Simulation summary

compound  case  functional  remark  ΔIP vs. bare film (bulk VBM reference, mean of both surfaces) [eV]
a free-standing (101) film of 5 cation layers cut from tetragonal (P42/nmc) ZrO2  indexed on a 3.6 × 3.6 × 5.2 Å cell, with 4 HF taken up on each face per 45 Å² cell  one-shot HSE06 on r²SCAN+rVV10 orbitals and geometries  not checked against measurements; sensitive to the arrangement of H  -0.17
free-standing (101) slab of tetragonal (P42/nmc) Hf0.5Zr0.5O2 with 5 cation layers  indexed on a 3.6 × 3.6 × 5.2 Å cell, Hf and Zr in alternate planes, with 4 HF taken up on each face per 45 Å² cell  one-shot HSE06 on r²SCAN+rVV10 orbitals and geometries  not checked against measurements; it may have no barrier to the lower form; sensitive to the arrangement of H; only metastable  -0.34
free-standing (112) slab of tetragonal (P42/nmc) HfO2 with 8 cation layers  indexed on a 3.6 × 3.6 × 5.2 Å cell, with 2 H2O taken up on each face per 36 Å² cell  one-shot HSE06 on r²SCAN+rVV10 orbitals and geometries  not checked against measurements; it may have no barrier to the lower form; sensitive to the arrangement of H; only metastable  0.24